First-principles data

DFT (r2SCAN) predicts that molybdenum iron boride (MoFeB2) in Pnma has a mean density of states in a window of roughly ±0.4 eV centred on EF of 0.507 states/eV per atom.
DFT (r2SCAN) gives ZrGe4SiN8 in I-4 a calculated smallest direct gap of 2.315 eV.
DFT (r2SCAN) gives Pd4In2SnSb in Pm a ⟨d⟩ from the Pd site to its 9 NNs of 2.873 Å.
PET-MAD-S 1.6 (machine-learned potential) predicts that intermetallic CsRbCd2Bi2 in P4mm (remark: without LO-TO splitting) has a highest-frequency Γ mode without LO–TO splitting of 119 1/cm.
LDA+U gives magnesium zinc oxide (MgZnO2) in R-3m a relative energy vs. the Pmmn polymorph of 0.59 meV atom⁻¹.
PET-OMat-S (machine-learned potential) gives titanium oxide (Ti4O5) in I4/m (under biaxial strain of +2% in the (100) plane) a mean atomic volume of 10.5 Å³/atom.
hybrid DFT (HSE06) gives SnSiO4 in P312 (ordered P312 structure with 88% unlike-atom pairs) a relative energy vs. P63 ordering of -0.889 meV atom⁻¹.
Experiment gives ZnTe (F-43m) a Poisson's ratio of 0.3 and a longitudinal speed of sound of 3.8 km/s (298 K). DFT-PBEsol predicts that zinc telluride (ZnTe) in R3m has a C13 of 27.62 GPa, a C33 of 97.82 GPa, a C44 of 19.98 GPa, a ν (Hill average) of 0.294, a vL (polycrystal) of 3.778 km/s and a polycrystalline transverse sound velocity of 2.039 km/s.